Simulation summary

Within HSE06-D3(BJ)//r2SCAN+rVV10 with a ωB97M-V cluster correction, the reaction O-Zr(NEtMe)3* + H2S → O-Zr(NEtMe)2(SH)* + HNEtMe (co-reactant's ligand exchange; following O-H* + Zr(NEtMe)4 → O-Zr(NEtMe)3* + HNEtMe; the grafted Zr is bonded to one O and one OH of the surface) on (101)-oriented alpha-cristobalite SiO2 with a silanol number of 4.9 OH/nm2 (all single silanols) (1.63 nm² cell) (remark: r2SCAN+rVV10 missed its lab check on barriers) is found to have an activation barrier from an intermediate of 0.71 eV, a transition state energy ETS referenced to the non-interacting reactants of -0.13 eV, a reverse barrier from an intermediate of 1.34 eV and an effective activation barrier E_eff (maximum height of any state above any preceding state, desorption included) of 1.23 eV.

An O atom (neighbours Zn at 1.89 Å (which has 4 O), Zn at 1.89 Å (4 O), Zn at 1.94 Å (4 O); 2.55 Å from the defect) at interstitial H (charge -1; as H on metal; nearest metals Zn at 1.6 Å, Zn at 1.7 Å, Zn at 2.4 Å, Zn at 2.4 Å and Zn at 3.0 Å) in amorphous GaZnO_x (Ga/Zn = 1/5) was studied in DFT (r2SCAN) (remark: not checked against measurements; a learned potential made the glass; usually not the lowest form at this charge; without the cell's charged background, about 0.2 eV higher per unit of positive charge; with the core hole its sign may differ), where its O 1s XPS binding energy shift (initial-state approximation) referenced to the mean of all O sites in the defect-free film equals -0.99 eV and its O 1s binding energy shift without final-state effects, relative to the same atom in the absence of the defect equals -0.81 eV.

H_i-La_Hf in m-hafnium(IV) oxide (charge 0, C1 symmetry, atom: the defect's H, with 1 O, 1 Hf and 1 La as neighbours) was studied in DFT (r2SCAN), where its d(H···O) to the closest acceptor that O–H points towards equals 1.89 Å, its O···O distance to the nearest acceptor that the O–H bond points toward equals 2.57 Å and its angle at H between the donor O and the nearest acceptor (O) that the O-H group faces equals 124 °.

The reaction Si-O + HCl → Si-Cl + H-O of one molecule with one Si-O bond in amorphous Si28B6P4O75 (BPSG, 3 B : 2 P : 14 Si) (at the bond with the lowest transition state found) was studied in r2SCAN on r2SCAN+rVV10 geometries (remark: barely checked against measurements; the glass is a bond-switching model; probably about 0.2 eV too low, to judge by coupled cluster on molecules; a higher saddle may lie on the way), where its barrier height from the molecule's lowest-energy configuration adjacent to the bond equals 1.36 eV.

the second transition state in the aqueous cleavage of the Si-O bond of SiF2-O in the ring SiF2O(SiH2O)3 (a cluster model of SiO2) by H3PO4 (3 further explicit waters, etchant at 1 mol/L, associative path; at this point: H transfer) was studied in B3LYP-D4/C-PCM (remark: a structure keeps a stray imaginary mode), where its d(Si–O) for the bond to the leaving group equals 1.844 Å and its absolute value of the imaginary frequency equals 31 1/cm.

Within DFT (r2SCAN), an O atom (bonded to 3 In and 1 Ga; 2.73 Å from the defect) at an O vacancy with one H 2.0 Å away (charge -1; as H on metal; the missing O was bonded to 3 In; the metals nearest to the vacant site are In at 1.7 Å, In at 1.7 Å, In at 2.2 Å, Ga at 3.6 Å and Ga at 3.6 Å) in amorphous indium gallium zinc oxide with an atomic ratio of In:Ga:Zn = 3:1:2 (remark: such values missed their lab check; a learned potential made the glass; metals trap two of the electrons, and in HSE06 such forms are almost never as stable as charge +1) is found to have an electric quadrupole coupling constant C_Q of the O-17 nucleus of -2.94 MHz and an electric field gradient asymmetry parameter of 0.33.

The Hf_Nb defect in B-diniobium pentoxide was studied in DD-RSH-CAM, where its off-center displacement of Hf (charge state +1) equals 0.15 Å.

V_O + 2 F near the m-HfO2(001)/a-SiO2 interface (0.6 Å into the amorphous SiO2 from interface 1) was studied in hybrid DFT (HSE06) (remark: one site in one model), where its net spin magnetic moment in charge state -1 equals 1 μB and its Hirshfeld spin moment of the Hf atom carrying the most spin, charge state -1 equals 0.42 μB.

Within r2SCAN ΔSCF on HSE06 geometries, a Zr atom (bonded to 1 N at 1.95 Å and 6 O at 2.12 to 2.37 Å; bonded to the added N; 1.5 Å into the orthorhombic Hf0.5Zr0.5O2 from the interface) at an O vacancy with added N (charge -1; 0.8 Å into the orthorhombic Hf0.5Zr0.5O2 from the interface) in a stack of orthorhombic Hf0.5Zr0.5O2(100) on amorphous SiO2 (remark: atoms' shifts narrowly missed their lab check; one small model of the interface; the alloy is an ordered stand-in) is found to have a Zr 3d core-level binding-energy shift relative to the mean line inside the defect-free orthorhombic Hf0.5Zr0.5O2 of -1.33 eV.

gaseous Ir(C2H5)(hfac)I(CO)2 (hfac: hexafluoroacetylacetonate) was studied in ωB97X-D3(BJ), where its μ_tot equals 4.39 D.

the reaction Ir(MeCp)(chd)* + H* → Ir(chd)* + MeCpH* on Ir(100) (MeCpH: 1-methylcyclopentadiene, chd: 1,3-cyclohexadiene) was studied in rev-vdW-DF2 (remark: this method missed its lab check; an adsorbate's ring lies on the surface, and has nearly left its metal; the saddle is only one stage's, and another may be higher; the barrier may be far too high, as the path may not begin at the reactant's lowest pose; DFT didn't follow the whole path), where its activation barrier from reactants adsorbed at infinite separation equals 1.10 eV.

the gas-phase oxidative-addition pathway from Pt(CH3)2 + PH3 to PtH(CH3)2(PH2) was studied in PW6B95-D3(BJ) on a saddle from the learned potential OrbMol-v2 (remark: not checked against measurements; DFT didn't confirm this saddle; strong spin-orbit coupling is left out), where its TS electronic energy relative to the isolated reactants (singlet surface, step 2 of 2) equals -5.3 kJ mol⁻¹.

Within hybrid DFT (HSE06), interstitial Cr (Cr_i) diffusion in cubic boron monoarsenide (path: the lowest for long-range travel, charge +1) (remark: not checked against measurements) is found to have a lowest principal value of the elastic dipole difference, saddle point minus orientation-averaged ground state (positive = expansive) of -4.1 eV, an intermediate principal component of the activation elastic dipole, saddle point minus orientation-averaged ground state (positive if it expands the crystal) of 8.2 eV and a highest principal value of the activation elastic dipole tensor (saddle point minus orientation-averaged ground state, positive for expansion) of 8.2 eV.

Within PBEsol on r2SCAN geometries, one impact of a neutral 25 eV Cl atom on F-terminated Si(100)-(2×1) (one F per dimer atom) (incident along the normal, on a line that passes 1.31 Å from Si 2.5 Å below the top and 0.63 Å from Si 3.9 Å below the top, slab at 0 K, at the moment of the greatest force on the projectile) (remark: not checked against measurements; one trajectory, not a mean) is found to have a potential energy change ΔE_pot from the resting slab and far-off projectile of 9.85 eV.

Within r2SCAN+rVV10, the band of the symmetric Ru-N stretch of N bonded to two C and two Ru (mixed with the motion of the slab's own bonds; one mode per cell) at the reacting site before the step NMe2* → MeN=CH2* + H* (earlier: NMe2 is adsorbed alone) on clean Ru(0001) surface (1.0 nm² cell) (remark: such values missed their lab check in r2SCAN+rVV10) is found to have a harmonic vibrational frequency of 319 1/cm and a harmonic frequency with H replaced by D of 295 1/cm.

Within HSE06 on r2SCAN geometries, a Ga atom (bonded to 4 O; 3.64 Å from the defect) at an O vacancy holding two H (charge 0; as two H on metals; the missing O was bonded to 3 Ga; nearest metals Ga at 1.8 Å, Ga at 2.1 Å, Ga at 2.2 Å, Zn at 3.4 Å and Ga at 3.5 Å) in amorphous GaZnO_x (Ga/Zn = 2/1) (remark: such values missed their lab check; a learned potential made the glass; the sign means little, as η is near 1) is found to have a ⁷¹Ga quadrupole coupling C_Q (eQV_zz/h) of 21.0 MHz.

Within rev-vdW-DF2, solid Zn(C8H14NO)2 (C8H14NO has SMILES CCCN=C(C)C=C(C)[O-]) (molecular crystal, space group C2, 2 formula units per primitive cell) (remark: this method missed its lab check on differences between like compounds; melting and decomposition are ignored; this method overstates metal-organics' vapor pressures, on average over tenfold; this functional's sublimation energies depend on the pseudopotentials) is found to have a common logarithm of the equilibrium vapor pressure in Pa at 25 °C of -5.9, a common logarithm of the equilibrium vapor pressure in Pa at 125 °C of 0.3, a common logarithm of the equilibrium vapor pressure in Pa at 175 °C of 2.3, a common logarithm of the equilibrium vapor pressure in Pa at 225 °C of 4.0 and a sublimation temperature at 1 Torr vapor pressure of 442 K.

Within rev-vdW-DF2, CH3 adsorbed on Si-terminated MnP-type RhSi(011) (axes b < a < c) precovered with 4.4 CH2CHCH2 per nm² (1.58 nm² cell) (remark: the layer rearranges into a higher form than its reference, and a lower one may exist) is found to have a shortest adsorbate-to-substrate C–Si bond distance of 1.91 Å and a length of the C–H bond in the adsorbed state of 1.10 Å.

The Bi_Se defect in cristobalite-like germanium(IV) selenide (I-42d) was studied in r2SCAN+rVV10 with HSE06 band edges (remark: this method missed its lab check), where its most positive stable charge state equals 1 e and its minimum stable charge state equals -1 e.

H_i-O_N in AlN (aluminium nitride) (net spin 0 μB at charge +2 and 1 μB at charge +1, in a metastable form at charge +2) was studied in hybrid DFT (HSE06) (remark: one charge is never the lowest (negative U); the pair isn't bound at some charges), where its ΔQ (+2/+1) equals 1.95 amu^½ Å and its maximum atomic displacement between charge states +2 and +1 equals 1.01 Å.

Within ωB97X-D3(BJ), the transition state of the gas-phase protolysis Rh(hfac)(CO)2 + HCOOH → Rh(HCOO)(CO)2 + Hhfac (singlet path; Hhfac: hexafluoroacetylacetone (enol), hfac: hexafluoroacetylacetonate) is found to have an absolute value of the imaginary frequency of 296 1/cm and a Hirshfeld charge of the first reactant fragment of 0.10 e.

a bilayer of α-In2Se3-type In2S3 (fourfold side up) on α-In2Se3-type In2S3 (fourfold side down) sliding from AbBcA BaCcB to AbBcA CbAaC stacking (sites lettered from the bottom, anions in capitals) was studied in optB86b-vdW (remark: not checked against measurements; a layer's own planes slip at some shifts, so it may keep its form only by symmetry), where its ideal interlayer shear strength equals 391 MPa.

An O atom (bonded to 1 Ga at 1.79 Å and 2 Zn at 1.93 to 1.94 Å; 2.5 Å from the defect's centre; 0.5 Å into the amorphous InGa3Zn2O8 from the interface) at an O vacancy with added 2 F (charge 0; 2.4 Å into the amorphous InGa3Zn2O8 from the interface) in a stack of amorphous HfO2/amorphous InGa3Zn2O8 heterostructure was studied in r2SCAN ΔSCF on HSE06 geometries (remark: atoms' shifts narrowly missed their lab check; one small model of the interface), where its O 1s core-level shift (CLS) referenced to the same atom in the defect-free cell equals 0.41 eV.

Within ωB97M-V//ωB97X-D3(BJ), the gas-phase abstraction Ni(Me-amd)2 + CH3 → Ni(CH3NC(CH2)NCH3)(Me-amd) + CH4 (Me-amd: N,N'-dimethylacetamidinate) (remark: this method missed its lab check on activation energies) is found to have a 298 K activation enthalpy for the doublet channel measured from the separated-reactant asymptote of 40.8 kJ mol⁻¹.